| crystal | space group | system | theory | ground-state partial charge on nitrogen from Bader analysis [e] | defect-induced change in the Bader charge on nitrogen [e] |
|---|---|---|---|---|---|
| beta-silicon nitride | No. 176 | Ag interstitial, charge +1, atom: N with 3 Si at 1.76 to 1.77 Å and 1 Ag at 2.39 Å, 2.4 Å from the defect | r2SCAN meta-GGA | -2.26 | 0.05 |